A Zn atom (bonded to 4 O at 1.89 to 2.22 Å) in a-InGaZnO4 (low density, 5.24 g/cc) (sample 3, generated by quenching, no defect introduced) was studied in LAK on r²SCAN geometries (remark: such values missed their lab check; a learned potential made the glass), where its quadrupole coupling C_Q of ⁶⁷Zn equals 37.1 MHz.